- MgCd₂O₃ (magnesium cadmium oxide) (P3m1, trigonal), (112̄0) surface plane, 3.5 Å film: GGA-PBE surface energy 0.6 J/m²